extra O atom at an interstitial site near the amorphous HfO2/amorphous Al2O3 interface, 1.7 Å into amorphous Al2O3 from interface 1, bonded to 2 Al + 1 Hf at charge +2 and to 3 Al at charge -2, EF at the VBM of amorphous HfO2, relative to O2 molecules / HSE06 (remark: one site in one model; includes a wider rearrangement of the stack; its depth differs with its charge; not checked against measurements) / E_f (q = -2): 5.06 eV
oxygen interstitial (O_i) in a-In-Ga-Zn-O with In:Ga:Zn = 1:2:1, at a site where it rests at charge 0 as a peroxide ion, with O bonded to In at 2.11 Å, In at 2.21 Å, and O bonded to Zn at 2.03 Å, Zn at 2.21 Å, In at 2.25 Å, Fermi level at the conduction band minimum, against ½O2 / HISS (remark: a learned potential made the glass; not checked against measurements, and a related check on crystals missed; one site in one model) / E_f (q = 0): 0.38 eV / E_f (q = -2): -1.87 eV
Zr(C2H5)F3 adsorbed on Al-terminated D023-ZrAl3(110) / rev-vdW-DF2 (remark: this method missed its lab check) / formation energy taking Zr(s), CH4(g), HF(g) and H2(g) as the reference states: -5.55 eV
substitutional N on the O site near the interface of SiO2 on the polar faces of Al0.25Ga0.75N, 5.5 Å into the amorphous SiO2 from interface 2, the N face, (000-1), of Al0.25Ga0.75N against SiO2, at a site bonded to 2 Si, Fermi level at the VBM of Al0.25Ga0.75N, against N2 molecules and O2 molecules / HSE06 (remark: one site in one model; not converged with the cell's size; an unsure charge correction; not checked against measurements) / E_f (q = +3): 1.30 eV
V_O defect in the interface region of HfSiO4 on Si(001), 0.8 Å into the amorphous HfSiO4 from interface 1, the upper (001) face of Si against HfSiO4, at a site bonded to 2 Si, Fermi level at the VBM of Si, against O2 molecules / r²SCAN (remark: one site in one model; a nearby site is lower; a lower state of another sort isn't counted; not checked against measurements) / E_f (q = +1): 6.19 eV / E_f (q = 0): 5.27 eV
Si/Ti-terminated Ti5Si3(0001) with adsorbed SiClF2 / r²SCAN+rVV10//rev-vdW-DF2 (remark: the same calculation in rev-vdW-DF2 missed its lab check; run without spin, with rev-vdW-DF2's change with spin added; the program warned about an electronic state) / formation energy relative to HF(g), SiH4(g), HCl(g) and H2(g): -5.61 eV
an O vacancy in amorphous In-La oxide (In:La = 5:1), mean over sites, Fermi level at the conduction band minimum, against ½O2 / HSE06 (remark: a learned potential made the glass; not checked against measurements) / E_f (q = +2): 2.88 eV
NH2NH adsorbed on Ru(0001) precovered with 1.3 chd per nm², 1.59 nm² cell, chd: 1,3-cyclohexadiene / RPBE//rev-vdW-DF2 (remark: the same calculation in rev-vdW-DF2 missed its lab check on clean surfaces; the search may have missed a lower arrangement of the layer) / formation energy relative to NH3(g) and H2(g): 1.32 eV